DFT results

According to TASK, an O vacancy near the interface of GeO2 on Ge(111) (0.6 Å into the amorphous GeO2 from interface 1, at a site bonded to 2 Ge) (remark: one site in one model; shallow levels aren't counted) has a stable charge q for E_V ≤ E_F ≤ E_C of Ge of 0.00 e.